β-Ga2O3 [C2/m], Be–S defect pair (Be_Ga–S_O), charge +3, at a 6-fold site of Ga and a 4-fold site of O, C1 but nearly Cs symmetry by HSE06 at r²SCAN's lattice (remark: the structure may be metastable in r2SCAN) → mean separation of the defect's sulfur atom from 2 neighbouring oxygen atoms 1.566 Å, minimum Be-O bond distance at the defect site 1.584 Å